Computed values

compound & symmetry & theory & remark & energy relative to the composition-weighted average of Ag$_2$CdSiS$_4$ and Ag$_2$CdSiSe$_4$ in their Pmn21 forms [meV/atom] \\
\hline
Ag4Cd2Si2Se7S & Pm & LAK & doubtful: it includes the strain energy of another functional's geometry & -0.887 \\
ordered Ag$_2$CdSiSe$_{0.5}$S$_{3.5}$ & Pm & WC & doubtful: it includes the strain energy of another functional's geometry & 3.263 \\